## trigonal Y₃AsS₂ (P3̄m1)
optPBE-vdW results
volume: 23 Å³/atom